LAK + defect scattering theory run on rhodium aluminide [Pm-3m, no. 221], off-center C_Rh (remark: not checked against measurements; may not be converged with the cell's size) finished: specific residual resistivity (dilute limit) = 37.8 μΩ cm per at.%
HISS + one-dimensional multiphonon theory with HSE06 coupling run on β-Si3N4 [P63/m], As on Si's site, net spin 0 μB at charge -1 and 1 μB at charge -2 (remark: it has rearranged away from the named sites; one charge is never the lowest (negative U); the carrier changes its orbital on the way; from an extrapolated curve; depends on where the coupling is taken; such values missed their lab check badly, and real capture can be far faster) finished: electron-capture cross section of the -1 charge state at room temperature, direct multiphonon process = 2.9e-19 cm²
DFT-HSE06 run on InGaZnO4 [P2/m], Ag on Ga's site, with its cations ordered, net spin 0 μB at charge 0 and 1 μB at charge -1 finished: charge-state transition level (0/-) referenced to the VBM = 1.54 eV, charge-state transition level (0/-) under the CBM = 1.48 eV
ωB97X-D3(BJ) run on gaseous RuH(PF3)3⁻, singlet, anion of: hydridotris(trifluorophosphine)ruthenium finished: largest angle subtended at Ru by two P atoms = 124 degrees
transition-state theory on HSE06-D3(BJ)//r²SCAN+rVV10 with a CCSD(T) cluster correction run on (111) surface of silicon with every outermost atom terminated by a single hydrogen atom, etch step (*Si)SiHF2 + HCl(g) → *SiH + SiHClF2(g) (HCl breaking the last Si-Si back bond), in-plane cell area of 1.15 nm² (remark: r2SCAN+rVV10 missed its lab check on barriers) finished: log₁₀ of the barrier-crossing rate (s⁻¹ per free site) from the gas phase at 25 °C and 1 Torr = -23.5, log₁₀ of the barrier-crossing rate (s⁻¹ per free site) from the gas phase at 250 °C and 1 Torr = -12.5, log₁₀ of the barrier-crossing rate (s⁻¹ per free site) from the gas phase at 600 °C and 1 Torr = -6.5, log10 k (k in s⁻¹, reaction from the adsorbed state, 25 °C) = -17.3, log10 k (k in s⁻¹, reaction from the adsorbed state, 250 °C) = -5.1
DFT-r2SCAN run on oxygen vacancy near the a-SiO₂/a-InGaZnO₄ interface, a-InGaZnO₄ side, 0.7 Å from interface 2, local coordination 1 In + 1 Si + 1 Zn (remark: one site in one model; one charge is only metastable; the glass itself may hold the carrier; a lower structure may be missing; the same calculation in HSE06 missed its lab check) finished: defect level (+2/0) above EV of a-InGaZnO₄ = 2.26 eV
HSE06 on r²SCAN+rVV10 geometries run on Sm-doped polar orthorhombic Hf₀.₅Zr₀.₅O₂ (Pca2₁) with Sm on 18.8% of cation sites and charge-compensating vacancies on 4.69% of O sites, no applied stress, one quasirandom Hf₁₃Zr₁₃Sm₆O₆₁ supercell, single-domain homogeneous reversal by way of the T phase (P4_2/nmc) (remark: not checked against measurements; the polar phase is strongly distorted; a more distorted form of the stress-free polar phase is lower; the tetragonal structure is distorted; the reversed state isn't stable) finished: barrier to reach the tetragonal phase = 4.4 meV per formula unit
scalar-relativistic Hartree-Fock run on isolated neutral H–Ir diatomic system, lowest-energy electronic solution found, head-on encounter, energy as ECM (remark: not checked against measurements; lacks spin-orbit coupling, which matters here) finished: internuclear separation at closest approach for E = 1 eV = 1.185 Å, internuclear separation at closest approach for E = 3 eV = 1.101 Å, internuclear separation at closest approach for E = 10 eV = 0.943 Å, internuclear separation at closest approach for E = 30 eV = 0.756 Å, internuclear separation at closest approach for E = 100 eV = 0.547 Å
DFT-PBEsol run on fcc rhodium metal, V_{Rh}-mediated Cr_{Rh} diffusion, path: the lowest for long-range travel (remark: this method missed its lab check) finished: migration volume (positive if pressure raises the barrier) = 2.4 Å3, strain derivative of the migration barrier for biaxial strain in the (111) plane (tensile positive), minimum over orientations = -91 meV/%, strain derivative of the migration barrier for biaxial strain in the (111) plane (tensile positive), maximum over orientations = -31 meV/%, lower limit over orientations of the slope of hopping barrier versus tensile strain, uniaxial loading along [100] = -100 meV/%, maximum strain derivative of the migration barrier over orientations, uniaxial stress along [100] (tensile strain positive) = 25 meV/%
transition-state theory on optB88-vdW//r²SCAN+rVV10 run on amorphous Al₂O₃ film surface with an areal OH density of 7.2/nm², bis(ethylcyclopentadienyl)ruthenium adsorbed on a full inhibitor layer of acetylacetone (enol) (bound by Hacac + OH* → C5H7O2* + H2O; 3.6 per nm²), less one molecule per cell,, supercell area of 1.11 nm² (remark: not checked against measurements; one patch of a glass that a learned potential made; the slab has a lower form; with estimated vibrations) finished: Arrhenius activation energy of molecular desorption at 250 °C = 0.83 eV, log10 k_des (k_des in s⁻¹) for desorption of the intact molecule at 150 °C = 8.3, log10 k_des (k_des in s⁻¹) for desorption of the intact molecule at 250 °C = 10.2, log10 k_des (k_des in s⁻¹) for desorption of the intact molecule at 350 °C = 11.5
r²SCAN+rVV10 run on M-phase (P21/c) HfO₂ (-101) film with 8 layers of metal ions and vacuum on both sides, H₂O adsorbed on both faces, 1 per 35 Å² on each (remark: not checked against measurements) finished: CN_eff (cation layer 1 from the surface, two-face average) = 5.8, CN_eff (cation layer 2 from the surface, two-face average) = 6.7, CN_eff (cation layer 3 from the surface, two-face average) = 6.7, CN_eff (cation layer 4 from the surface, two-face average) = 6.8
r²SCAN + T-matrix and Boltzmann transport run on zinc-blende GeSi [F-43m], Er on Si's site, ordered model, charge -1, Er relaxed off the site, no free-carrier scattering, 1e20 defects/cm³ (remark: this method missed its lab check on dopants that give free carriers; the real, disordered material conducts heat much less well; rough, as an atom is too loosely held to be harmonic) finished: κL at 200 K = 28.8 W/mK, κL at 400 K = 20.2 W/mK, κL at 600 K = 16.6 W/mK
PBEsol + Boltzmann transport with a constant mean free path run on full-Heusler ScPd₂Sn, r2SCAN-relaxed structure (remark: the same calculation in r2SCAN missed its lab check) finished: ordinary low-field Hall coefficient RH at 295 K (negative for electrons) = 3.92 ×10⁻¹⁰ m³/C
r²SCAN on r²SCAN+rVV10 geometries run on Si₄₄N₆₂H₂₆ model of a-SiN:H with 20% hydrogen content, reaction Si-N + NH3 → Si-NH2 + H-N of one molecule with one Si-N bond, lowest identified by screening such bonds (remark: the same calculation in r2SCAN+rVV10 missed its lab check on reaction energies; the glass is a bond-switching model; includes a lasting rearrangement of the glass) finished: E(product) − E(empty glass) − E(free molecule) = -0.78 eV
r²SCAN + spin-orbit coupling + Boltzmann transport with a constant relaxation time run on Re₂N [P6₃/mmc, no. 194], r2SCAN-relaxed structure (remark: the same calculation in r2SCAN missed its lab check on Hall coefficients for a constant mean free path) finished: weak-field ordinary Hall coefficient at 295 K with the magnetic field along the a axis = -1.16 ×10⁻¹⁰ m³/C, ordinary part of the weak-field Hall coefficient at 295 K for H//c (RH < 0 if electron-like) = -2.15 ×10⁻¹⁰ m³/C, 295 K ordinary Hall coeff. (low field, avg. over directions, − for electrons, + for holes) = -1.49 ×10⁻¹⁰ m³/C
RPBE//r²SCAN+rVV10 run on F-exchanged hydroxylated wurtzite ZnO(0001) (initially 5.6 bridging OH per nm², 3.7 OH per nm² converted to F), reaction OH(surface) + HF(g) → F(surface) + H2O(g), cell area 1.08 nm² (remark: not checked against measurements; the polar slab has an unscreened field) finished: avg. reaction energy, zero to current coverage = -0.47 eV, incremental reaction energy, averaged from 1.9 per nm² up to this coverage = -0.39 eV
transition-state theory on PBEsol with r²SCAN+rVV10's prefactor run on single molybdenum atom on the (111) face of aluminum (remark: the same calculation in r2SCAN+rVV10 missed its lab check on barriers; functionals disagree on its spin; the prefactor is assumed, and may be tenfold off; only a scale, as the barrier is under 3 kT) finished: per-path rate constant for adatom exchange with a surface atom at 250 °C = 3.1e+11 s⁻¹, per-path rate constant for adatom exchange with a surface atom at 400 °C = 5.3e+11 s⁻¹
RPBE ΔSCF on r²SCAN+rVV10 geometries run on clean Ir(111), surface Ir atom (bonded to 9 Ir, and to B of the adsorbate; 0.1 Å above the adsorbate-free surface's top heavy atom) beside reacted BMe3 (split into C2H6B (on Ir) and CH3 (on Ir)), coverage = 0.98/nm2 (remark: its lab check passed, but had no case like this; other products may be lower) finished: Ir 4f7/2 core-electron binding energy (CEBE) from EF on a scale anchored to one measured line = 60.38 eV, EB(Ir 4f7/2) − EB(substrate Ir 4f7/2) = -0.43 eV
optB88-vdW//rev-vdW-DF2 run on H atom transfer from adsorbed SiH₂Cl₂ to the Si-terminated NbSi₂(10-12) surface, leaving SiHCl₂* (remark: not checked against measurements) finished: ΔE_rxn (species adsorbed separately) = -0.50 eV
r²SCAN+rVV10 run on wurtzite GaN doped with 16.7% Sc on the cation sites, film orientation (0001), 0% biaxial strain, single quasi-random Ga₄₀Sc₈N₄₈ supercell, lowest unconstrained path located for switching 48 formula units finished: volume per cation site (TS) = 23.94 Å3, axial ratio c/a of the saddle-point configuration = 1.633, theoretical band gap (at the transition state) = 2.44 eV
HSE06 ΔSCF on r²SCAN+rVV10 geometries run on amorphous Ta2O5 with 4.7 OH per nm², Hf atom (in Cl2HHfO; bonded to O and 2 Cl, and to 3 O of the surface) of the adsorbed product of the step O-HfCl3* + H2O → O-HfCl2(OH)* + HCl (earlier: HfCl4 binds at O-H and loses Cl as HCl), coverage 0.79 per nm² (remark: not checked against measurements; one small patch, and a learned potential made the glass; the surface is metastable, as it has a lower form; the product may have lower forms; less sure for a transition metal in a compound) finished: hafnium 4f7/2 core-electron binding energy shift (ΔCEBE) from Hf bonded to 4 Cl in gaseous HfCl₄ = -2.53 eV
PBE0-D3(BJ)//ωB97X-D3(BJ) run on electron-impact cracking of IrOBr gas to IrBr⁺ + O + 2e⁻ (remark: not checked against measurements) finished: thermochemical threshold Eth(0 K) = 13.77 eV
r²SCAN+rVV10 run on pyrrole adsorbed on amorphous SiO2 with 4.1 F per nm², coverage 0.69 per nm², intact (remark: one small patch, and a learned potential made the glass; the surface is metastable, as it has a lower form) finished: net charge of the adsorbed species by Bader partitioning = 0.04 e, adsorbate-induced shift of the vacuum level = -0.02 eV
DFT-r2SCAN run on nickel monoaluminide [Pm-3m, no. 221], Rh diffusion by exchange with a vacancy, Ni sublattice, paired with V_Ni, rich limits at the elemental references or the onset of spontaneous vacancy formation, other compounds not considered (remark: this method missed its lab check; diffusion in real samples may be far faster) finished: activation energy for diffusion including vacancy formation in the nickel-rich limit = 4.21 eV, activation energy for diffusion including vacancy formation in the aluminum-rich limit = 3.15 eV
DFT-PBEsol run on Y-doped polar orthorhombic ZrO₂ (Pca2₁) with Y on 12.5% of cation sites and charge-compensating vacancies on 3.12% of O sites, mechanically free, single Zr₂₈Y₄O₆₂ SQS, monodomain, long axis as 1, polarization as 3, sign of P taken from the fluorite reference (remark: not checked against measurements; a more distorted form of the stress-free polar phase is lower) finished: piezoelectric constant e33 = -0.97 C/m², piezoelectric constant e31 = -0.25 C/m², piezoelectric constant e32 = -1.15 C/m², piezoelectric constant e15 = 0.02 C/m², piezoelectric constant e24 = 0.81 C/m²
r²SCAN with semicore states run on am-Ga₂O₃, O atom (bonded to 3 Ga at 1.85 to 1.96 Å), melt-quench model no. 4, without defects (remark: such values missed their lab check; a learned potential made the glass) finished: ¹⁷O C_Q = 5.91 MHz
DFT-r2SCAN run on cubic SiC (3C, F-43m) with 3.12% of the silicon atoms replaced by nitrogen (1.5×10²¹ cm⁻³), ordered neutral dopants, r2SCAN lattice parameters of the pristine host, site symmetry 3m, spin-orbit coupling neglected (remark: not checked against measurements; the valence band edge is ill-defined) finished: ΔE on doping, lowest split VBM level (minority spin) = -0.619 eV, minority-spin spectral weight of the lowest level of the split valence band edge = 11 %, doping-induced shift of the second-lowest level of the split valence band edge (minority spin) = -0.010 eV, spectral weight of the second-lowest minority-spin level derived from the valence-band edge = 64 %, shift on doping of the third-lowest level into which the valence band edge splits (minority spin) = 0.582 eV, spectral weight of the third-lowest level into which the valence band edge splits (minority spin) = 21 %
r²SCAN+rVV10//rev-vdW-DF2 run on the reaction CH3C(C)CH3* + O* → CH3C(C)CH2* + OH* on W(110) (remark: not checked against measurements) finished: ΔE_rxn (species adsorbed separately) = 0.53 eV
r²SCAN-D4/SMD//B3LYP-D4 run on aqueous cleavage of the Si-Si bond of SiH-Si across the dimer of a nine-atom cage cut from Si(100) and capped with H (a cluster model of silicon) by water, adduct-free direct route in pure H₂O, 3 explicit waters in addition to the reactants (remark: this method missed its lab check; the change with temperature is unreliable) finished: common logarithm of the transition-state theory (TST) rate per bond per second in pure water at 80 °C = -1.9, common logarithm of the transition-state theory (TST) rate per bond per second in pure water at 160 °C = -0.6
r²SCAN+rVV10 run on clean TiN (100) facet, reaction Ru(tmm)(CO)3 → Ru(tmm)(CO)2* + CO* (Ru(tmm)(CO)3 = tricarbonyl(trimethylenemethane)ruthenium) at a full inhibitor layer of CF3COOH (bound by CF3COOH → C2O2F3* + ½ H2; 5.6 per nm²), supercell area of 1.78 nm² (remark: not checked against measurements; from a constrained structure, not a true saddle) finished: saddle-point energy relative to the isolated reactants = 5.38 eV, change in transition-state energy on inhibition, inhibited minus uninhibited, most favourable site on each surface = 6.15 eV
r²SCAN-D4//PBE0-D3(BJ) run on gas-phase reaction InCl2(NHiPr) → InHCl2 + HN=CMe2 (remark: not checked against measurements) finished: enthalpy of activation at 298 K (one step) = 119.6 kJ mol⁻¹
optB88-vdW//rev-vdW-DF2 run on reaction Co(CH3C(O)CHC(CH2)O)(acac)2* → Co(acac)2* + CH3C(O)CHC(CH2)O* on Co/Si-terminated CoSi(100), acac: acetylacetonate (remark: the same calculation in rev-vdW-DF2 missed its lab check; the barrier may be too low, as DFT didn't follow the whole path; the barrier may be far too high, as the path may not begin at the reactant's lowest pose) finished: forward activation barrier from the adsorbed reactant = 0.83 eV